Simulation summary

We ran MGGAC on CuCoTiSe4 (Imma) and found that its DOS near E$_F$ (about ±0.4 eV) is 0.265 states/eV per atom.
We ran HSE12s on V substituting for Mo (site 3 of 3) in Ta6WMo5 (C2/m) (1 in 10) and found that its DOS near E$_F$ (about ±0.4 eV) is 0.723 states/eV per atom.
We ran PBEsol on a sodium-on-indium substitution (site 1 of 2) in InSb-IV (Cmcm, #63) (1/12 substitution) (remark: doubtful) and found that its DOS near E$_F$ (about ±0.4 eV) is 0.374 states/eV per atom.
When a neutral Ni-on-Ge antisite in SrNiSn2Ge (I4mm) (25-atom cell) is calculated with LDA, the DOS near E$_F$ (about ±0.4 eV) is 0.434 states/eV per atom.
We ran r2SCAN+D3(BJ) on a neutral Mo vacancy (site 4 of 5) in WMo8Pt3 (P2/m) (24-atom cell) and found that its DOS near E$_F$ (about ±0.4 eV) is 0.850 states/eV per atom.
When a neutral germanium vacancy in FeNi$_6$Ge (P4/mmm, #123) (cell size N$_{atoms}$ = 32) is calculated with PBEsol, the DOS near E$_F$ (about ±0.4 eV) is 0.880 states/eV per atom, the spin polarization near the Fermi level is -34.79 %, the cell spin magnetic moment is 22.3 μ_B and the largest on-site spin moment is 2.867 μ_B.
When Sc$_3$NiGa$_2$Al$_3$ (P31m, #157) is calculated with BLYP, the DOS near E$_F$ (about ±0.4 eV) is 0.339 states/eV per atom.
When Fe$_3$Ga (Cmcm, #63) is calculated with PBEsol, the DOS near E$_F$ (about ±0.4 eV) is 0.825 states/eV per atom, the spin polarization near the Fermi level is -6.79 % and the largest on-site spin moment is 2.173 μ_B. Measurements on Fe3Ga (Fm-3m) find an ordered moment of 2.18 μB (for Fe, 298 K, site D).
We ran optB88-vdW on Nb$_{11}$W$_5$ (Pm-3m, #221) and found that its DOS near E$_F$ (about ±0.4 eV) is 1.015 states/eV per atom.
When SrAgZn2In (C2) is calculated with vdW-DF3-opt2, the DOS near E$_F$ (about ±0.4 eV) is 0.504 states/eV per atom.
We ran HSE06 on Sc$_5$Se$_4$ (I4/m, #87) and found that its DOS near E$_F$ (about ±0.4 eV) is 0.631 states/eV per atom.
When a silicon-on-carbon substitution (site 3 of 3) in Hf$_4$Ti$_4$C$_5$ (R3m, #160) (1/10 substitution) is calculated with HSE06, the DOS near E$_F$ (about ±0.4 eV) is 0.342 states/eV per atom.
When MgPd$_2$Ga (P4/mmm, #123) is calculated with LAK (remark: doubtful), the DOS near E$_F$ (about ±0.4 eV) is 0.344 states/eV per atom.
When HfFe6Sn6 (P6/mmm) is calculated with mBEEF (remark: not the ground state), the DOS near E$_F$ (about ±0.4 eV) is 0.476 states/eV per atom, the spin polarization near the Fermi level is -24.54 % and the largest on-site spin moment is 2.540 μ_B.
When a silver-on-gallium substitution in MAX-phase Ta$_2$GaC (1/8 substitution) is calculated with r2SCAN, the DOS near E$_F$ (about ±0.4 eV) is 0.342 states/eV per atom.
When La$_6$RhCo (R-3, #148) is calculated with SOGGA, the DOS near E$_F$ (about ±0.4 eV) is 1.160 states/eV per atom.
When a platinum-on-rhodium substitution (4-fold site) in La$_2$Rh$_3$CuGa$_4$ (P-4m2, #115) (dopant: Pt, 16.7%) is calculated with HSE06, the DOS near E$_F$ (about ±0.4 eV) is 0.581 states/eV per atom.
When AgSn$_4$ (Ccce, #68) is calculated with vdW-DF3-opt2, the DOS near E$_F$ (about ±0.4 eV) is 0.441 states/eV per atom.
When a neutral niobium vacancy in NbPtGe (P-6m2, #187) (cell size N$_{atoms}$ = 36) is calculated with HSE06, the DOS near E$_F$ (about ±0.4 eV) is 0.418 states/eV per atom.
We ran r2SCAN+D3(BJ) on Zr$_2$Pt$_4$S$_6$AsSe$_5$ (Cm, #8) (near configuration) and found that its DOS near E$_F$ (about ±0.4 eV) is 0.173 states/eV per atom.
We ran HSEsol on an yttrium-on-zirconium substitution in Hf$_6$Zr$_2$Mn (P-62m, #189) (1/6 substitution) and found that its DOS near E$_F$ (about ±0.4 eV) is 0.893 states/eV per atom.
When Mn$_3$Ir$_3$Co$_3$Pb$_2$Si (Imm2, #44) is calculated with HSE06, the DOS near E$_F$ (about ±0.4 eV) is 0.323 states/eV per atom, the spin polarization near the Fermi level is 8.26 %, the largest on-site spin moment is 4.085 μ_B and the enthalpy of mixing ΔH$_{mix}$ from the F-43m end members MnIrCoPb and MnIrCoSi is 13.67 meV per atom.
We ran HISS on VWCr$_2$ (P4/mmm, #123) and found that its DOS near E$_F$ (about ±0.4 eV) is 0.482 states/eV per atom.
We ran r2SCAN+SOC on a niobium-on-aluminum substitution (site 2 of 3) in MoAl$_5$ (P6$_3$22, #182) (1/40 substitution) and found that its DOS near E$_F$ (about ±0.4 eV) is 0.234 states/eV per atom.